We ran r²SCAN+rVV10 on MoO2Cl2 adsorbed on a full inhibitor layer of ethanol (bound by EtOH + OH* → C2H5O* + H2O; 4.1 per nm²) on amorphous TiO2 with 4.1 OH/nm² (simulation cell cross-section 1.46 nm²) (remark: one patch of a glass that a learned potential made) and found that its d_min(O_molecule–Ti_surface) is 2.08 Å, its minimum interatomic distance between Mo of the adsorbed molecule and O of the inhibitor layer is 2.06 Å, its vertical distance of the precursor's Mo above the undisturbed layer's highest heavy atom is -0.5 Å and its sum of the Bader net atomic charges over the adsorbed molecule is -0.16 e.
We ran r²SCAN+rVV10 on MoO2Cl2 adsorbed on a full inhibitor layer of HCOOH (bound by HCOOH → CHO2* + ½ H2; 5.6 per nm²), less one molecule per cell, on bare TiN(100) (1.78 nm² cell) and found that its d_min(O_molecule–Ti_surface) is 1.92 Å, its vertical distance of the precursor's Mo above the undisturbed layer's highest heavy atom is 0.5 Å and its sum of the Bader net atomic charges over the adsorbed molecule is -1.08 e.